Simulation summary

Compound  Case  Method  Remark  Intensity-weighted band center in the harmonic approximation [cm-1]
Si(100)-(2×1), with one NH2 and one H on each dimer, and every NH2 on the same side of the row  band of the antisymmetric deformation of CH3 bonded to Si (6 modes per cell) at the reacting site after the step N-H* + SiMe3(NMe2) → N-SiMe3* + HNMe2, 1.2 nm² cell  PBEsol  the product may have lower forms  1377